{"formula": "triclinic Li2Mn2GaTe5", "sg": "P1, no. 1", "case": "transition: Curie", "xc": "r2SCAN disordered spins", "mean-field Curie temperature from disordered spins [K]": 429}